First-principles data

r²SCAN+rVV10 gives monoclinic phosphorus [C2/m, No. 12] a density of 2.90 g cm⁻³, a cohesive energy (E_coh) of 3.39 eV/atom and a DOS at E_F of 0.331 per eV per atom. Experiment gives P (phase not stated) a cohesive energy of 75.2 kcal/mol (298 K). Experiment gives P (white (cubic), I-43m) a density of 1.83 g/cm³.

DFT (r2SCAN) gives tetragonal SnZnV6 [I41/amd, No. 141] a density of 6.88 g cm⁻³, a signed distance to the hull of all other phases (positive above) of 1 meV/atom and a cohesive energy (E_coh) of 4.19 eV/atom.

r²SCAN+rVV10 predicts that trigonal ThLaC [P3m1, No. 156] has a density of 8.21 g cm⁻³, a cohesive energy (E_coh) of 6.33 eV/atom and a DOS at E_F of 0.683 per eV per atom.

r²SCAN+rVV10 gives InC2 [P21/m] a density of 5.25 g cm⁻³, a signed distance to the hull of all other phases (positive above) of 16 meV/atom, a cohesive energy (E_coh) of 6.01 eV/atom and a DOS at E_F of 0.17 per eV per atom.

DFT (r2SCAN) predicts that rhombohedral RuAgCa3O6 [R-3c, No. 167] has a density of 5.05 g cm⁻³, a signed distance to the hull of all other phases (positive above) of 32 meV/atom and a cohesive energy (E_coh) of 5.14 eV/atom.

DFT (r2SCAN) predicts that cubic MoHf [Pm-3m, No. 221] has a density of 12.56 g cm⁻³, a cohesive energy (E_coh) of 5.93 eV/atom and a DOS at E_F of 1.826 per eV per atom.

r²SCAN+U predicts that orthorhombic VTiZrO6 [Pca21, No. 29] has a density of 5.09 g cm⁻³ and a signed distance to the hull of all other phases (positive above) of 7 meV/atom.

DFT (r2SCAN) gives monoclinic gadolinium oxide [C2/m, No. 12] a density of 8.32 g cm⁻³ and a cohesive energy (E_coh) of 7.01 eV/atom. When Gd2O3 (C2/m) is measured, the density is 8.298 g/cm³ (monoclinic).

DFT (r2SCAN) gives Li2RuTaO6 [Pc] a density of 6.45 g cm⁻³, a signed distance to the hull of all other phases (positive above) of 21 meV/atom and a cohesive energy (E_coh) of 5.64 eV/atom.

r²SCAN+U gives triclinic NiGe2O5 [P-1, No. 2] a density of 5.60 g cm⁻³ and a signed distance to the hull of all other phases (positive above) of 61 meV/atom.

r²SCAN+rVV10 gives tetragonal potassium diiodoargentate [P-421m, No. 113] a density of 4.25 g cm⁻³ and a cohesive energy (E_coh) of 2.65 eV/atom.

DFT (r2SCAN) predicts that monoclinic CoY4Si2 [P21, No. 4] has a density of 4.76 g cm⁻³, a signed distance to the hull of all other phases (positive above) of 39 meV/atom, a cohesive energy (E_coh) of 4.95 eV/atom and a DOS at E_F of 0.42 per eV per atom.